{"formula": "rock-salt germanium(II) telluride(100) slab", "case": "6.0-Å-thick slab", "xc": "PBE", "remark": "doubtful: the cells may differ in a second way, such as a distortion that only some of them made, so their differences needn't come from the stated change", "electron affinity [eV]": 3.39, "measured": "GeTe (R3m): electron affinity 4.2 eV (2e+20 carriers per cm³, from Al-Al2O3-GeTe junction, tunnelling)"}
{"formula": "r-BN", "sg": "R3m", "case": "sheet, 3 layers", "xc": "vdW-DF2", "remark": "doubtful", "electron affinity [eV]": 1.55, "measured": "BN (cubic, F-43m): electron affinity -0.3 eV"}
{"formula": "MoSeTe", "sg": "P-3m1, No. 164", "case": "two-dimensional crystal, 2-layer", "xc": "PBE+D2", "electron affinity [eV]": 3.50}
{"formula": "scandium trichloride (ScCl3)", "sg": "R-3, No. 148", "case": "two-dimensional crystal, 2-layer", "xc": "vdW-DF-C09", "electron affinity [eV]": 4.22}
{"formula": "SiGe(0001) slab", "sg": "P63/mmc, No. 194", "case": "19.3-Å-thick slab passivated with hydrogen", "xc": "PBEsol", "electron affinity [eV]": 3.71}
{"formula": "SnPbSeTe(11-20) slab", "sg": "R3m, No. 160", "case": "4.5-Å-thick slab", "xc": "PBE0@PBE", "electron affinity [eV]": 3.06}
{"formula": "SnGeS2Se2", "sg": "Pm, No. 6", "case": "two-dimensional crystal, 1-layer", "xc": "r²SCAN+rVV10", "remark": "doubtful", "electron affinity [eV]": 5.47}
{"formula": "dicesium tin hexaiodide double perovskite(111) slab", "case": "7.0-Å-thick slab", "xc": "PBEsol", "electron affinity [eV]": 5.13}